DFT results

compound & space group & method & result \\
\hline
NaYMnBr₆ & P3̄1c, trigonal & HSE & calculated smallest valence-to-conduction band separation at the same k-point 4.84 eV \\
Rb₈Fe₂O₇ & P2₁/c, monoclinic & HSE & calculated smallest valence-to-conduction band separation at the same k-point 2.90 eV \\
Ba₂MnF₆ & I4/mmm, tetragonal & HSE & calculated smallest valence-to-conduction band separation at the same k-point 5.24 eV \\
NaTl₂In₃Cl₆ & C2/m, monoclinic & HSE & calculated smallest valence-to-conduction band separation at the same k-point 2.33 eV; calculated SOC-corrected band gap 1.98 eV; calculated direct band gap with SOC 2.24 eV \\
FeScF₆ & R3̄, rhombohedral & GW (G0W0 from r²SCAN) & calculated smallest valence-to-conduction band separation at the same k-point 6.61 eV; calculated SOC-corrected band gap 6.56 eV; quasiparticle renormalization factor Z at the VBM 0.76; CBM quasiparticle weight Z 0.69 \\
FrYbS₂ & R3̄m, rhombohedral & HSE & calculated smallest valence-to-conduction band separation at the same k-point 2.38 eV \\
Mg₆Sn₂Si & Immm, orthorhombic & HSE & calculated smallest valence-to-conduction band separation at the same k-point 0.48 eV; calculated SOC-corrected band gap 0.23 eV; calculated direct band gap with SOC 0.48 eV \\
LiCe₂N₃ & Immm, orthorhombic & HSE & calculated smallest valence-to-conduction band separation at the same k-point 2.35 eV; calculated SOC-corrected band gap 1.94 eV \\